Simulation summary

We ran harmonic transition-state theory on optB88-vdW//rev-vdW-DF2 on the reaction Rh(CH2CHCHCH2)(Cp)* → Rh(CH2CHCHCH)(Cp)* + H* on Rh(111) precovered with 10.2 O per nm² (in-plane cell area 1.57 nm²) (remark: the same calculation in rev-vdW-DF2 missed its lab check on clean surfaces' barriers; an adsorbate's ring lies on the surface, and has nearly left its metal; may be too fast, as any rise to the separated fragments isn't counted) and found that its log10 of the forward rate constant in s⁻¹ (200 °C) is 0.9, its log10 of the forward rate constant in s⁻¹ (300 °C) is 3.3 and its log10 of the forward rate constant in s⁻¹ (400 °C) is 5.0.